{"compound": "FeInCl6", "space_group": "P-1", "method": "PBEsol", "remark": "doubtful", "directionally averaged hole effective mass (harmonic mean) [m0]": 1.431}
{"compound": "C15 Co2Yb", "method": "r2SCAN", "calculated Eg [eV]": 0.00}